With HSE06 hybrid DFT, we obtain for the (Si_Hf + Nb_Hf) complex in monoclinic HfO2 in P2_1/c (charge -1, spin 1, about C1 symmetry, nucleus: Hf with 7 O at 2.05 to 2.27 Å, 3.46 Å from the atom with the most spin) (remark: hardly checked against measurements for such a metal; the isotropic part lacks core polarization) a principal component of A(¹⁷⁷Hf) with the smallest absolute value of 4.99 MHz, a principal component of A(¹⁷⁷Hf) with the second-largest magnitude of 5.35 MHz and a largest-magnitude principal value of the ¹⁷⁷Hf hyperfine tensor of 5.54 MHz.
With optB88-vdW//rev-vdW-DF2, we obtain for breakdown of SiCl3CH3 already adsorbed on Si/Ti-terminated Ti5Si3(0001) into CH3* and SiCl3* (remark: not checked against measurements; the program warned about an electronic state) a surface reaction energy ΔE, each adsorbate in its own cell of -2.32 eV.